Crystal, Case, Theory, Remark, Result
Al_Ga+F near the a-SiO2/a-InGaZnO4 interface (model 2), "depth in a-InGaZnO4 = 6.4 Å, relative to interface 1", r²SCAN, one site in one model; the glass itself may hold the carrier; the passivant doesn't stay bonded at the defect; includes a wider rearrangement of the stack; its depth differs with its charge; the same calculation in HSE06 missed its lab check, Fermi level above the amorphous InGaZnO4 VBM at which charge states +1 and -1 have equal formation energy 0.35 eV
a-Al2O3/a-InGaZnO4 interface with a nearby oxygen vacancy, "distance to interface 1 = 2.0 Å, in a-Al2O3, nearest neighbors 2 × Al, 1 × In", HSE, one site in one model; a metastable level; this method missed its lab check, "Fermi level above the amorphous InGaZnO4 VBM at which charge states +1 and 0 have equal formation energy 2.37 eV; trap depth below the conduction band of amorphous InGaZnO4, +1/0 transition 0.26 eV; Fermi level above the amorphous Al2O3 VBM at which charge states +1 and 0 have equal formation energy 2.05 eV; trap depth below the conduction band of amorphous Al2O3, +1/0 transition 3.39 eV"